Calculated properties

At the PBE+D3 level, a two-dimensional crystal of arsenic (both in-plane lattice constants changed by +1%) shows an electron affinity of 3.72 eV. According to r2SCAN+D3(BJ), a two-dimensional crystal of HgGeTe₂ (both in-plane lattice constants changed by +2.4%) (remark: doubtful) has an electron affinity of 5.10 eV. At the PBEsol level, a sheet of MgCdCl4 (+1.5% biaxial strain in its plane) shows an electron affinity of 3.69 eV. At the HSE06@PBE level, a two-dimensional crystal of CPH₆F (remark: doubtful) shows an electron affinity of 2.43 eV. At the r2SCAN+SOC level, a two-dimensional crystal of hafnium(IV) selenide (both in-plane lattice constants changed by +0.5%) shows an electron affinity of 5.46 eV. According to PBE, a two-dimensional crystal of PbFI (both in-plane lattice constants changed by +0.75%) has an electron affinity of 4.31 eV. According to PW91, a two-dimensional crystal of ordered WS₀.₅Se₁.₅ (uniaxial ΔL/L_0 = +3% along the in-plane direction orthogonal to a shortest lattice vector) (remark: doubtful) has an electron affinity of 3.78 eV. At the RPBE+D3 level, a two-dimensional crystal of GeSSe (both in-plane lattice constants changed by -1.6%) (remark: doubtful) shows an electron affinity of 5.30 eV. At the r2SCAN level, a sheet of HfZrSiGeTe8 (remark: doubtful) shows an electron affinity of 3.98 eV. At the HSE06 level, a two-dimensional crystal of indium(II) sulfide shows an electron affinity of 4.06 eV. At the PBE level, a sheet of BiSb3S3Te3 (remark: doubtful) shows an electron affinity of 4.22 eV. According to r2SCAN, a two-dimensional crystal of cadmium(II) chloride has an electron affinity of 3.74 eV. At the rSCAN level, a two-dimensional crystal of ordered Cd₀.₅Hg₀.₅Br₂ shows an electron affinity of 4.55 eV. At the HSE06 level, a two-dimensional crystal of bismuth trichloride shows an electron affinity of 4.05 eV. At the PW91 level, a two-dimensional crystal of nickel(IV) oxide shows an electron affinity of 6.90 eV. According to PBEsol, a two-dimensional crystal of chromium oxide bromide (both in-plane lattice constants changed by +3%) has an electron affinity of 4.96 eV. At the HSE06@PBE level, a sheet of CaZnCl4 (+0.75% biaxial strain in its plane) shows an electron affinity of 3.49 eV. According to RPBE, a two-dimensional crystal of Zr₂S₂SeTe has an electron affinity of 5.27 eV. According to rSCAN, a two-dimensional crystal of Bi₃SbTe₆ has an electron affinity of 4.47 eV. At the PW91 level, a two-dimensional crystal of SrBrI shows an electron affinity of 2.41 eV. At the HSE06@PBE level, a sheet of AlBAs2 shows an electron affinity of 3.25 eV. According to HSE06@PBE, a two-dimensional crystal of gallium monosulfide (keeping the GaSe lattice) has an electron affinity of 4.48 eV. At the SCAN level, a two-dimensional crystal of molybdenum(IV) selenide shows an electron affinity of 3.98 eV. At the LDA level, a two-dimensional crystal of ScTeCl (uniaxial ΔL/L_0 = +3.6% along the in-plane direction orthogonal to a shortest lattice vector) shows an electron affinity of 5.08 eV.